First-principles data

## Sc2InGaO6 [P-6m2]
PBE0 results
calculated smallest direct gap: 4.939 eV

## SrAl2HfO6 [P4/mmm]
PBE results
calculated smallest direct gap: 2.788 eV

## rutile TiO2 [P42/mnm], +3% biaxial strain in the (110) plane
HSE06 results
calculated smallest direct gap: 3.346 eV
measured: unstrained TiO2 (rutile, P42/mnm): smallest direct gap = 3.2 eV

## KNbO3 [Pm-3m], -0.8% uniaxial strain along [111]
GW (G0W0 from PBE) results
calculated smallest direct gap: 3.083 eV